DFT (PBEsol) gives ordered Mg0.75Cd0.25O [Pmmm] a formation enthalpy of -2.3 eV atom⁻¹.
PBEsol+DMFT predicts that Fe3CoMnNi [P4mm] (+0.8% biaxial strain in the (001) plane) has a largest screened d-shell local moment in the paramagnetic phase of 2.333 Bohr magnetons and a maximum instantaneous local moment of a d shell of 2.631 Bohr magnetons.
r2SCAN meta-GGA gives Li2Ta2SeTe3 [P3m1] (at 2 GPa) a m_e* of 0.45 m0.
v2-sregTM gives ScIrCo2 [P4/mmm] (remark: doubtful: a missing or small moment may come from starting with too little spin, or none) a DOS within ~0.2 eV of E_F of 1.285 states/eV per atom and a mean Fermi velocity ⟨v_F⟩ of 2.881 10⁵ m/s.
DFT (PBEsol) gives MgCd3SSe3 [P3m1] (-1.5% biaxial strain in the (0001) plane) a hole effective mass m_h* harmonically averaged over directions of 0.280 m0, a strain energy of 3.474 meV/atom and a mean biaxial stress (tension positive) of -1.303 GPa.
AK13 predicts that Al2LiAgO4 [P-6m2] has a one-third of the trace of the high-frequency dielectric tensor of 3.667, an orientationally averaged refractive index in the long-wavelength limit of 1.915 and a double refraction (n_e − n_o) of -0.176.
PET-OMat-S (machine-learned potential) predicts that TiTaMo4 [Cmmm] has a VRH shear modulus G of 79.80 GPa, a Young's modulus E in the Hill approximation of 213.1 GPa, a Poisson's ratio ν_H in the Hill approximation of 0.335, an isotropic aggregate V_P of 5.536 km s⁻¹, an aggregate shear-wave velocity V_S of 2.757 km s⁻¹ and a Debye temperature from elastic constants of 364.4 K.
DFT (PBEsol) predicts that Ti3GeO [Pm-3m] (on the lattice of Ti3PbO) has a DOS within ~0.2 eV of E_F of 1.334 states/eV per atom, a spin polarisation of the electronic states near the Fermi level of 7.83 % and a max. atomic spin moment m_s of 0.413 Bohr magnetons.
DFT (PBEsol) gives Co2Pd5Ni5 [C2/m] a volume of 12 Å3/atom.
HSEsol gives Rb2LaReN4 [I-4] a theoretical direct band gap of 2.794 eV.
MVS gives Gd2MoO2 [I4/mmm] (at the lattice parameters of Gd2BiO2) a magnetic moment per atom of 3.6 μ_B/atom.
DFT (PBEsol) gives IrAlO4 [Pmmn] a volume of 10 Å3/atom.
rev-vdW-DF2 gives Cr2Te2ClI [Pmm2] (at the lattice parameters of Cr2Se2ClI) a magnetic moment per atom of 1.0 μ_B/atom.
r2SCAN meta-GGA gives Ba4Sn2Bi5 [P2/m] a DOS within ~0.4 eV of E_F of 0.450 states/eV per atom.
PET-OMat-S (machine-learned potential) gives CaCu4Sb12 [Im-3] a VRH shear modulus G of 14.63 GPa, a Young's modulus E in the Hill approximation of 40.56 GPa, a second-order elastic constant C11 of 89.60 GPa, a second-order elastic constant C12 of 43.93 GPa, a second-order elastic constant C44 of 10.78 GPa and a Poisson's ratio ν_H in the Hill approximation of 0.386.
HSE06 hybrid DFT gives Li2Se2SbPS2 [Pm] (at the lattice parameters of Li2Se2AsPS2) a DOS within ~0.4 eV of E_F of 0.029 states/eV per atom.
v2-sregTM gives MnTiVO4 [Cm] ((010) in-plane biaxial strain of +1.6%) a spin polarisation of the electronic states near the Fermi level of -27.98 % and a max. atomic spin moment m_s of 4.256 Bohr magnetons.
mBEEF gives Ni3CuAl2 [P3m1] a DOS within ~0.2 eV of E_F of 0.653 states/eV per atom.
r2SCAN meta-GGA gives Li2BaCrO4 [I-42m] (spiral magnetic structure, 90° turn angle) a magnetic moment per atom of 0.0 μ_B/atom.
r²SCAN+rVV10 predicts that TiZnCd2In3 [C2/m] has a DOS within ~0.2 eV of E_F of 0.340 states/eV per atom.
rVV10 predicts that thiourea (CH4N2S) [Pnma] (under uniaxial strain of +1.2% in the [001] direction) has a hole effective mass m_h* harmonically averaged over directions of 1.247 m0, a strain energy of 0.097 meV/atom and a uniaxial stress (tension positive) of 0.216 GPa.
PET-MAD-S 1.6 (machine-learned potential) predicts that Hg2SnS2Te [P3m1] has a formation enthalpy of -0.2 eV atom⁻¹.
AM05 gives BaCdPt [P4/nmm] ((001) in-plane biaxial strain of +1.2%) a DOS within ~0.2 eV of E_F of 0.311 states/eV per atom.
DFT (PBEsol) predicts that Ir7Co [Fm-3m] has a magnetic moment per atom of 0.1 μ_B/atom.
BEEF-vdW predicts that RhCuSn3 [I4mm] (at the lattice parameters of RhCuAl3) has a DOS within ~0.2 eV of E_F of 0.471 states/eV per atom.
HSE06+D3(BJ) predicts that C2H7N3O2 [P-1] has a m_e* of 3.28 m0.
HSE06 hybrid DFT predicts that MgAg2ZrSe4 [I-4] ((001) in-plane biaxial strain of +1.2%) has a lattice strain Δd/d_0 of the (001) planes of -1.801 %.
DFT (PBEsol) gives Sc3In3SnSe8 [R-3m] (at 1 GPa) a DOS within ~0.4 eV of E_F of 0.231 states/eV per atom.
WC gives La6C2SnSb [Fm-3m] a formation enthalpy of -0.6 eV atom⁻¹.
PET-OMat-S (machine-learned potential) gives Pt5NiAs [P4/mmm] a volume of 16 Å3/atom.
SevenNet-0 (machine-learned potential) predicts that CoMn2Ni6 [C2/m] has a bulk elastic modulus of 147 GPa.
PET-OMAD-S (machine-learned potential) gives Ag2SnSe3 [Cmc21] ((001) in-plane biaxial strain of -4.5%) a strain energy of 21.94 meV/atom and a mean biaxial stress (tension positive) of -2.815 GPa.